Calculated properties

| crystal | space group | system | theory | remark | result |
|---|---|---|---|---|---|
| Tl3H2F | I4/mmm | on the lattice of K3H2F | r²SCAN | - | density of states within about 0.2 eV of the Fermi energy 0.106 states/eV per atom |
| CoHfGe2 | P4/nmm, No. 129 | - | r2SCAN+rVV10 | - | density of states within about 0.2 eV of the Fermi energy 0.428 states/eV per atom |
| AlPtHf | P63/mmc, No. 194 | cell parameters taken from TiPtAl | r²SCAN | - | density of states within about 0.2 eV of the Fermi energy 0.447 states/eV per atom |
| AlBa2Si3 | Imm2, No. 44 | - | GGA-PBEsol | - | density of states within about 0.2 eV of the Fermi energy 0.450 states/eV per atom; Hill-averaged shear modulus G_H 33.94 GPa; Young's modulus E in the Hill approximation 83.13 GPa; unscreened plasma energy averaged over polarisation directions 3.083 eV; orientationally averaged ρλ figure of merit 25.34 10⁻¹⁶ Ω m²; VRH Poisson's ratio 0.225 |
| Ag4PdNi | Pmmm, No. 47 | cell parameters taken from PtPdAg4 | r²SCAN | - | density of states within about 0.2 eV of the Fermi energy 0.486 states/eV per atom |
| CuZrGe2 | P4/nmm, No. 129 | - | HSE12s | doubtful: the k-mesh, or the interpolation on it, may be too coarse | density of states within about 0.2 eV of the Fermi energy 0.345 states/eV per atom |
| CuRhMoW | Pmmm, No. 47 | - | MS2 | - | density of states within about 0.2 eV of the Fermi energy 0.915 states/eV per atom; average Fermi velocity 3.635 10⁵ m/s |
| AuTa | Cmme, No. 67 | - | LDA | - | density of states within about 0.2 eV of the Fermi energy 0.693 states/eV per atom; average Fermi velocity 4.849 10⁵ m/s |
| SnPt4Zr | F-43m, No. 216 | - | GGA-PBEsol | - | density of states within about 0.2 eV of the Fermi energy 0.479 states/eV per atom; Hill-averaged shear modulus G_H 69.60 GPa; Young's modulus E in the Hill approximation 188.1 GPa; elastic constant C11 270.0 GPa; elastic constant C12 180.9 GPa; elastic constant C44 93.91 GPa |
| PtRh4 | I4/m, No. 87 | cell parameters taken from Rh4Ni | AM05 | - | density of states within about 0.2 eV of the Fermi energy 1.285 states/eV per atom |
| La2PdCuGe2 | P-6m2 | +2.4% uniaxial strain along [1-100], other dimensions held | LDA | - | density of states within about 0.2 eV of the Fermi energy 0.661 states/eV per atom |
| LiCo2Si | Fm-3m | - | GGA-PBEsol | - | density of states within about 0.2 eV of the Fermi energy 0.599 states/eV per atom; average Fermi velocity 3.750 10⁵ m/s |
| eta-Sn4Au | Ccce, No. 68 | - | rVV10 | - | density of states within about 0.2 eV of the Fermi energy 0.452 states/eV per atom |
| Pt2Mo-type Ni2V | - | - | AM05 | - | density of states within about 0.2 eV of the Fermi energy 0.857 states/eV per atom; average Fermi velocity 3.485 10⁵ m/s |
| InCu3Mg4 | P4/mmm, No. 123 | - | LDA | - | density of states within about 0.2 eV of the Fermi energy 0.283 states/eV per atom |
| SnCuMgLi | F-43m, No. 216 | - | r²SCAN | - | density of states within about 0.2 eV of the Fermi energy 0.154 states/eV per atom; average Fermi velocity 8.351 10⁵ m/s; unscreened plasma energy averaged over polarisation directions 4.158 eV; orientationally averaged ρλ figure of merit 25.76 10⁻¹⁶ Ω m² |